Computed values

formula, space group, case, theory, remark, result
NbZr4TiN6, "P4mm, tetragonal", -, DFT-PBEsol, -, computed band gap 0.00 eV
Ba2AuN, "R-3m, rhombohedral", -, hybrid DFT (HSE06), -, "computed direct gap E_g,dir 1.264 eV; orientationally averaged effective hole mass (harmonic average) 0.488 m_e"
Nb2TaMo, Cmm2, -, PBEsol+DMFT, -, computed band gap 0.00 eV
NOCl, "P2_1/c, monoclinic", at 6 GPa, DFT (LDA), without LO-TO splitting, top zone-centre optical mode 1855 cm^-1
Y4Se3S3, "Pmc2_1, orthorhombic", -, PET-OMat-S (machine-learned potential), -, V/N 23.4 Å³/atom
Hf2Au3, P4/nmm, on the lattice of Ti2Au3, MACE-MPA-0 (machine-learned potential), without LO-TO splitting, top zone-centre optical mode 178 cm^-1
zinc blende CdTe, -, "+1% uniaxial strain along [111], other dimensions held", DFT (r2SCAN), -, mean nearest-neighbor separation 2.848 angstrom; smallest first-neighbour distance of cadmium 2.848 angstrom; longest Cd bond length in the first coordination shell 2.854 angstrom
Rb3WO3F3, R3, -, DFT (r2SCAN), without LO-TO splitting, top zone-centre optical mode 919 cm^-1
Li4BaSb2, R-3m, -, DFT (r2SCAN), -, formation energy from the elements -0.93 eV atom⁻¹
Ni4BP, "P4/mmm, tetragonal", -, mBEEF, -, V/N 10.4 Å³/atom
scheelite SrWO4, I41/a, -1.5% uniaxial strain along [110], DFT (r2SCAN), -, "energy relative to the unstrained structure 1.150 meV per atom; uniaxial stress (+ tensile, − compressive) -1.672 GPa"
SrSc2HfO6, "R3, rhombohedral", -, DFT-PBEsol, -, bulk elastic modulus 153 GPa
Ag2CdI4, I-42m, -1.2% biaxial strain in the (100) plane, hybrid DFT (HSE06), -, lowest zone-center optical phonon frequency (negative if imaginary) 29.48 cm^-1
CoRh3As4, Pm, -, DFT (r2SCAN), -, V/N 15.0 Å³/atom
Sr5MgO6, C2/m, -, HSE06+BSE, -, BSE refractive index at 589 nm 2.010
La4Lu2O9, "P-3m1, trigonal", -, DFT-PBEsol, -, orientationally averaged effective hole mass (harmonic average) 1.935 m_e; isotropic shear modulus μ (Hill approximation) 33.10 GPa; Hill Young's modulus E_H 91.71 GPa; elastic constant C11 213.7 GPa; elastic constant C12 150.3 GPa